First-principles data

GeBiSb3Te7 (P3m1, trigonal), under uniaxial strain of -2.4% in the [1-100] direction
functional: rev-vdW-DF2
⟨ε⊥⟩: 0.791 %

GeSc2Se4, sheet, -1.5% biaxial strain in its plane
functional: HSE06
calculated energy gap: 0.7 eV